When an In atom (bonded to 5 O; to 6 O without the defect; 3.96 Å from the defect) at interstitial H (charge -1; as a hydroxyl; nearest metals Zn at 2.4 Å, Ga at 2.4 Å, Ga at 2.8 Å, Ga at 3.4 Å and Ga at 3.6 Å) in a-InGaZnO₄ model prepared by cooling at 270 K/ps is calculated with HSE06 on r2SCAN geometries (remark: such values missed their lab check, which had only other elements; a learned potential made the glass; metals trap two of the electrons, and in HSE06 such forms are almost never as stable as charge +1; includes a lasting rearrangement of the glass), the quadrupole coupling C_Q of ¹¹⁵In is 210 MHz.